Calculated properties

Calculations on interstitial B at the coherent twin boundary on (112) in Ta (space group Im-3m) (after sliding sideways from the ideal structure) with DFT-r2SCAN yield a Bader charge of B at the lowest-energy site in the fault of -1.66 e, a shortest interatomic distance from B at its lowest-energy position in the fault of 2.112 Å, a QTAIM charge of B at a site remote from the fault of -1.69 e, a shortest bond length of B in the bulk-like region away from the fault of 2.041 Å and a defect relaxation volume away from the fault, in the bulk-like region of 10.3 Å^3.

Calculations on the reaction (Cp)* → CHCHCHCHCH* on Rh(111) precovered with 3.0 I per nm² (surface cell area 1.01 nm²) with harmonic transition-state theory on RPBE//rev-vdW-DF2 yield a log10 k_fwd (s⁻¹) at 200 °C of -1.0, a log10 k_fwd (s⁻¹) at 300 °C of 1.5, a log10 k_fwd (s⁻¹) at 400 °C of 3.2 and a base-10 logarithm of the reverse reaction rate constant in s⁻¹ at 300 °C of 6.8.

Calculations on a near-interface Ge dangling bond with three Ge back-bonds at GeO2/Ge(001) (1.5 Å into the Ge from interface 2, total charge 0, reaction: Ge• + HF → Ge-F + H) with RPBE (remark: one path at one site in one model; the released atom ends up bonded, not free; more than one step, with one saddle converged; not checked against measurements) yield an activation energy for the reverse reaction, E_a,r of 0.54 eV.

Calculations on a C atom (in C4F5; bonded to 2 C and F) of reacted hexafluorobutadiene (split into C4F5 (on Ti) and F (on Ti)) on pristine TiN (100) facet (adsorbed at an areal density of 0.86/nm²) with r2SCAN ΔSCF on r2SCAN+rVV10 geometries (remark: not checked against measurements; other products may be lower) yield a core-level C 1s binding-energy shift (relative to C bonded to 2 C and F in gaseous C4F6, after adding the adsorbate-free surface's work function) of -4.03 eV, an initial-state part of the C 1s shift (relative to C bonded to 2 C and F in gaseous C4F6, after adding the adsorbate-free surface's work function) of -1.68 eV and a final-state (screening) part of the C 1s shift (relative to C bonded to 2 C and F in gaseous C4F6, after adding the adsorbate-free surface's work function) of -2.35 eV.